First-principles data

Compound, Symmetry, Method, Result
As2S2Se, "R-3m, No. 166", rev-vdW-DF2, second-order elastic constant C33 41.39 GPa; second-order elastic constant C44 23.92 GPa; Poisson's ratio (Voigt–Reuss–Hill average) 0.225
Ir4N, "Pm-3m, No. 221", revTPSS, mean atomic volume 13.1 Å³ per atom